First-principles data

Ca3Rh3Ge8 [C2/m] by DFT (r2SCAN) → plasma frequency 2.94 eV, rms Fermi velocity 4.09 ×10⁵ m/s, resistivity times mean free path 25.4 ×10⁻¹⁶ Ω m², lowest plasma frequency 2.16 eV, highest plasma frequency 3.76 eV, resistivity times mean free path along best axis 16.3 ×10⁻¹⁶ Ω m²
Sr4NiGa3 [Pmm2] by DFT (r2SCAN) → plasma frequency 2.62 eV, rms Fermi velocity 3.25 ×10⁵ m/s, resistivity times mean free path 24.9 ×10⁻¹⁶ Ω m², lowest plasma frequency 1.84 eV, highest plasma frequency 3.05 eV, resistivity times mean free path along best axis 19.6 ×10⁻¹⁶ Ω m²
Ni₂Rh₉Pt [P4/mmm, no. 123] by DFT (r2SCAN) → plasma frequency 4.92 eV, rms Fermi velocity 3.35 ×10⁵ m/s, resistivity times mean free path 7.63 ×10⁻¹⁶ Ω m², lowest plasma frequency 3.74 eV, highest plasma frequency 5.41 eV, resistivity times mean free path along best axis 6.41 ×10⁻¹⁶ Ω m²
Ba₃Au₂Sn₂ [C2/m, no. 12] by DFT (r2SCAN) → plasma frequency 2.48 eV, rms Fermi velocity 3.84 ×10⁵ m/s, resistivity times mean free path 33.1 ×10⁻¹⁶ Ω m², lowest plasma frequency 1.26 eV, highest plasma frequency 3.31 eV, resistivity times mean free path along best axis 19.8 ×10⁻¹⁶ Ω m²
Mg2ZrGa [P4/mmm] by DFT (r2SCAN) → plasma frequency 4.33 eV, rms Fermi velocity 5.76 ×10⁵ m/s, resistivity times mean free path 16.6 ×10⁻¹⁶ Ω m², lowest plasma frequency 3.83 eV, highest plasma frequency 4.56 eV, resistivity times mean free path along best axis 15.2 ×10⁻¹⁶ Ω m²
Nb₂GaN [P6₃/mmc, no. 194] by DFT (r2SCAN) → plasma frequency 3.04 eV, rms Fermi velocity 4.19 ×10⁵ m/s, resistivity times mean free path 23.3 ×10⁻¹⁶ Ω m², lowest plasma frequency 2.69 eV, highest plasma frequency 3.20 eV, resistivity times mean free path along best axis 21.0 ×10⁻¹⁶ Ω m²
Ca₃RhSn₃ [C2/m, no. 12] by DFT (r2SCAN) → plasma frequency 2.94 eV, rms Fermi velocity 4.48 ×10⁵ m/s, resistivity times mean free path 28.7 ×10⁻¹⁶ Ω m², lowest plasma frequency 1.61 eV, highest plasma frequency 4.41 eV, resistivity times mean free path along best axis 12.9 ×10⁻¹⁶ Ω m²
Y₃PdSe₂ [Fddd, no. 70] by DFT (r2SCAN) → plasma frequency 1.83 eV, rms Fermi velocity 2.50 ×10⁵ m/s, resistivity times mean free path 39.2 ×10⁻¹⁶ Ω m², lowest plasma frequency 1.69 eV, highest plasma frequency 2.00 eV, resistivity times mean free path along best axis 33.0 ×10⁻¹⁶ Ω m²
BaAuIn₂Sn [I4mm, no. 107] by DFT (r2SCAN) → plasma frequency 4.46 eV, rms Fermi velocity 8.09 ×10⁵ m/s, resistivity times mean free path 21.4 ×10⁻¹⁶ Ω m², lowest plasma frequency 3.30 eV, highest plasma frequency 4.94 eV, resistivity times mean free path along best axis 17.6 ×10⁻¹⁶ Ω m²
Ti₆BeSb₂ [P6̄2m, no. 189] by DFT (r2SCAN) → plasma frequency 2.27 eV, rms Fermi velocity 2.40 ×10⁵ m/s, resistivity times mean free path 23.5 ×10⁻¹⁶ Ω m², lowest plasma frequency 1.41 eV, highest plasma frequency 3.38 eV, resistivity times mean free path along best axis 10.3 ×10⁻¹⁶ Ω m²
Pd8Cu3 [C2/m] by DFT (r2SCAN) → plasma frequency 4.04 eV, rms Fermi velocity 2.83 ×10⁵ m/s, resistivity times mean free path 12.2 ×10⁻¹⁶ Ω m², lowest plasma frequency 3.58 eV, highest plasma frequency 4.32 eV, resistivity times mean free path along best axis 10.6 ×10⁻¹⁶ Ω m²
RhZn₂Ge₂ [C2/m, no. 12] by DFT (r2SCAN) → plasma frequency 4.71 eV, rms Fermi velocity 6.89 ×10⁵ m/s, resistivity times mean free path 16.6 ×10⁻¹⁶ Ω m², lowest plasma frequency 3.28 eV, highest plasma frequency 5.77 eV, resistivity times mean free path along best axis 11.5 ×10⁻¹⁶ Ω m²